formula  symmetry  system  method  refractive index at 589 nm on HSE06's bands  birefringence at 589 nm on HSE06's bands
Ca2FeAlO5  Ima2  wavelength: 589  HSE06  1.90  0.103